Calculated properties

DFT-HSE06 gives HfTiSi in P4/nmm a density of states within about 0.2 eV of the Fermi energy of 0.642 states/eV per atom.